DFT results

Q: What does DFT-r2SCAN give for Ru3Ni5Ge2Si2 (P3m1, no. 156) ((0001) biaxial strain, ε∥ = +1.6%, ε⊥ = 0)?
A: The DOS near EF (about ±0.4 eV) is 0.607 states/eV per atom.

Task: estimate the DFT-PBEsol result for NiPdRh4S8 (F-43m) (+2.4% biaxial strain in the (001) plane).
Answer: DOS near EF (about ±0.4 eV) 0.631 states/eV per atom

Task: estimate the DFT (LDA) result for NbV3S8 (C2/m, no. 12).
Answer: DOS near EF (about ±0.4 eV) 0.706 states/eV per atom, spin polarization near EF 11.82 % and largest atomic spin magnetic moment 0.571 μ_B

Q: What does WC give for Li13Sn5 (P-3m1, no. 164) (under 3 GPa)?
A: The DOS near EF (about ±0.4 eV) is 0.178 states/eV per atom.

Q: What does PBE+D4 give for Al2B4N3P3 (Cm, no. 8)?
A: The DOS near EF (about ±0.4 eV) is 0.089 states/eV per atom.

Task: estimate the DFT-PBE result for RuMn3S8 (R-3, no. 148).
Answer: DOS near EF (about ±0.4 eV) 0.413 states/eV per atom, spin polarization near EF -93.23 % and largest atomic spin magnetic moment 1.090 μ_B

Q: What does rSCAN give for AuSbAsCl (P3m1) (at 2 GPa)?
A: The DOS near EF (about ±0.4 eV) is 0.413 states/eV per atom.

Q: What does DFT (LDA) give for Hf2CN (P4/mmm)?
A: The DOS near EF (about ±0.4 eV) is 0.225 states/eV per atom.